First-principles data

a free-standing (010) film of 6 cation layers cut from polar orthorhombic (Pca21) Hf0.5Zr0.5O2 (polar axis c, Hf and Zr in alternate planes, at -1.5% biaxial strain, bare) was studied in r2SCAN+rVV10 (remark: not checked against measurements; it may have no barrier to the lower form; only metastable), where its surface energy (mean of both faces, relative to the equally strained crystal) equals 2.28 J/m2, its energy relative to the bulk monoclinic (P21/c) phase without strain equals 669.0 meV per cation, its energy above the lowest structure found for this film equals 147 meV per cation and its magnitude of the difference between its faces' vacuum levels equals 0.00 eV.

a free-standing (110) film of 10 cation layers cut from rock salt (Fm-3m) ZnO (2×2 cell, with 3 H2O taken up on each face per 51 Å² cell) was studied in LDA on r2SCAN+rVV10 geometries (remark: the same calculation in r2SCAN+rVV10 missed its lab check), where its surface energy (mean of both faces, relative to the crystal and free H2O at 0 K) equals -0.23 J/m2 and its energy change from the bare film (per H2O taken up, negative if favorable) equals -2.193 eV.

an unsupported (010) nanosheet of 10 cation layers taken from the θ polymorph of Al2O3 (C2/m) (indexed with a = 11.8 Å, b = 2.9 Å, c = 5.6 Å, coverage of 3 H2O per 64 Å² on each surface) was studied in LDA on r2SCAN+rVV10 geometries (remark: the same calculation in r2SCAN+rVV10 missed its lab check), where its surface energy (mean of both faces, relative to the crystal and free H2O at 0 K) equals 0.35 J/m2 and its energy change from the bare film (per H2O taken up, negative if favorable) equals -2.218 eV.

Within RPBE on rescaled PBEsol geometries, a titanium(III) nitride(331) slab (space group #225) (unreconstructed, vicinal to Ti-terminated (111), lowest-energy step-edge termination (PBEsol, midway chemical potentials), least-coordinated atom Ti with 3 neighbours, 0.67 excess N atoms per period relative to bulk and terraces) (remark: not checked against measurements) is found to have a surface energy (chemical potentials midway between the pure elements' limits) of 2.54 J/m2.

Within HSE06 on r2SCAN+rVV10 geometries, a free-standing (110) film of 2 cation layers cut from α-PbO2-type (Pbcn) SnO2 (indexed on a 4.7 × 5.7 × 5.2 Å cell, bare) (remark: not checked against measurements) is found to have a surface energy (mean of both faces) of 1.30 J/m2, an energy relative to the bulk rutile (P42/mnm) phase of 849.5 meV per cation, an energy of the crystal that it was cut from relative to the bulk rutile (P42/mnm) phase of 59.1 meV per cation and a magnitude of the difference between its faces' vacuum levels of 0.00 eV.

Within one-shot HSE06 on r2SCAN+rVV10 orbitals and geometries, a free-standing (001) slab of tetragonal (P42/nmc) ZrO2 with 4 cation layers (indexed with a = 3.6 Å, b = 3.6 Å, c = 5.2 Å, coverage of 2 H2O per 26 Å² on each surface) (remark: the same calculation in r2SCAN+rVV10 missed its lab check; it may have no barrier to the lower form; only metastable) is found to have a surface energy (mean of both faces, relative to the crystal and free H2O at 0 K) of 0.18 J/m2 and an energy change from the bare film (per H2O taken up, negative if favorable) of -0.867 eV.

Within r2SCAN on r2SCAN+rVV10 geometries, the 6-cation-layer rutile (P42/mnm) GeO2(101) slab in vacuum (2×1 slab model with a 46 Å² cross section, 6 H2O added to each of its two faces) (remark: the same calculation in r2SCAN+rVV10 missed its lab check) is found to have a surface energy (mean of both faces, relative to the crystal and free H2O at 0 K) of -0.84 J/m2 and an energy change from the bare film (per H2O taken up, negative if favorable) of -1.268 eV.

a free-standing (001) film of 6 cation layers cut from tetragonal (P42/nmc) HfO2 (indexed on a 3.6 × 3.6 × 5.2 Å cell, with 4 H2O taken up on each face per 25 Å² cell) was studied in HSE06 on r2SCAN+rVV10 geometries (remark: the same calculation in r2SCAN+rVV10 missed its lab check; it may have no barrier to the lower form; only metastable), where its surface energy (mean of both faces, relative to the crystal and free H2O at 0 K) equals -0.47 J/m2.

Within r2SCAN+rVV10, a free-standing (110) film of 12 cation layers cut from anatase (I41/amd) TiO2 (with 3 H2O taken up on each face per 25 Å² cell) (remark: this method missed its lab check) is found to have a surface energy (mean of both faces, relative to the crystal and free H2O at 0 K) of -0.77 J/m2 and an energy change from the bare film (per H2O taken up, negative if favorable) of -1.210 eV.

When Co (phase not stated) is measured, the mean surface energy is 2.282 J/m² (high temperature, printed temperature unit doubtful). a cobalt metal(30-34) slab (space group #194) (miscut from (10-11), no reconstruction, short first interlayer spacing on the terrace, second-lowest-energy step-edge termination (PBEsol), minimum coordination number 7 at Co) was studied in GGA-PBEsol (remark: not checked against measurements), where its surface energy equals 2.95 J/m2.

Within LDA on r2SCAN+rVV10 geometries, a free-standing (11-20) film of 9 cation layers cut from hexagonal (P-3m1) La2O3 (indexed on a 3.9 × 3.9 × 6.1 Å cell, bare) (remark: not checked against measurements) is found to have a surface energy (mean of both faces) of 1.22 J/m2, an energy relative to the bulk hexagonal (P-3m1) phase of 350.2 meV per cation and a magnitude of the difference between its faces' vacuum levels of 0.00 eV.

Within LDA on r2SCAN+rVV10 geometries, the 10-cation-layer free-standing (110) slab of NaCl-type AlN (Fm-3m) (2×2 slab model with a 46 Å² cross section, 5 H2O added to each of its two faces) (remark: the same calculation in r2SCAN+rVV10 missed its lab check) is found to have a surface energy (mean of both faces, relative to the crystal and free H2O at 0 K) of -2.92 J/m2 and an energy change from the bare film (per H2O taken up, negative if favorable) of -3.734 eV.